At the r²SCAN+rVV10 level, AgZn3ScSe5 (P3m1) shows a formation energy per atom of -0.98 eV per atom.
At the r²SCAN+rVV10 level, K2HgSn (Cmcm) shows a formation energy per atom of -0.32 eV per atom.
At the r2SCAN level, Sr5V6O18 (C2/m) shows an atomic volume of 11.4 Å³/atom.
At the r2SCAN level, LiMnOs3 (Pbcm) shows an atomic volume of 15.0 Å³/atom.
At the r2SCAN level, the (0001) RbEuS2 surface (R-3m) shows an electron work function of 1.80 eV.
At the r2SCAN level, LaAgRuO4 (P-1) shows a formation energy per atom of -1.82 eV per atom.
According to r2SCAN, InSi3N5 (Pna21) has a formation energy per atom of -0.99 eV per atom.
According to r2SCAN, Hf2TiO6 (P-1) (no spin) has an atomic volume of 10.8 Å³/atom.
At the r²SCAN+U level, MnMo2O4 (Fd-3m) shows a mass density of 5.88 g/cm³ and an energy relative to the most stable decomposition products of -41 meV per atom.
At the r²SCAN+U level, NiGeWO6 (Pnc2) shows a highest magnetic moment on any atom of 1.70 Bohr magnetons, a magnetization of 0.00 T and an energy change from FM to the most stable non-FM ordering of -4 meV per magnetic atom.
At the r²SCAN+rVV10 level, KSbN2 (I-42d) shows a G-modulus of 33 GPa and an elastic modulus (E) of 85 GPa.
According to r2SCAN, the (131) surface of NiTh4N3 (Cmcm) (no spin) has a surface energy per unit area of 1.32 J/m^2.
According to r²SCAN+rVV10, Sn(OH)Br (P3) has an atomic volume of 19.2 Å³/atom.
According to r2SCAN, CaAl2O4 (P21/m) has a mass density of 3.64 g/cm³, an energy relative to the most stable decomposition products of -13 meV per atom and a cohesive energy per atom of 6.27 eV per atom. Experimentally, CaAl2O4 (orthorhombic) has a density of 2.98 g/cm³ (single crystal).
According to r²SCAN+rVV10, chalcopyrite BeCN2 (I-42d) has a mass density of 3.35 g/cm³, an energy relative to the most stable decomposition products of 112 meV per atom and a cohesive energy per atom of 5.83 eV per atom.
At the r2SCAN level, the (210) MnRhB surface (Pnma) shows a surface energy per unit area of 1.99 J/m^2.
According to r2SCAN, Mn5Al2Si3 (P4/mmm) has an atomic volume of 14.0 Å³/atom.
At the r2SCAN level, YNbF6 (P312) shows an atomic volume of 17.2 Å³/atom.
According to r2SCAN, CoRh2 (Pnma) has a computed band-gap energy of 0.00 eV.
At the r2SCAN level, the (10-10) Li2NiN surface (P-3m1) shows a surface energy per unit area of 0.50 J/m^2.
According to r²SCAN+rVV10, Bi2AlO5 (P1) has a mass density of 8.46 g/cm³, an energy relative to the most stable decomposition products of 53 meV per atom and a cohesive energy per atom of 4.76 eV per atom.
At the r²SCAN+rVV10 level, Ag2InAs (Pmm2) shows a mass density of 7.36 g/cm³, an energy relative to the most stable decomposition products of 143 meV per atom, a cohesive energy per atom of 3.05 eV per atom and a total density of states (TDOS) at EF of 0.35 per eV per atom.
According to r2SCAN, Ta3VMn8 (P3m1) has a formation energy per atom of -0.03 eV per atom.
According to r2SCAN, Li9Ca2MgOF13 (I4/mmm) has a computed band-gap energy of 4.66 eV.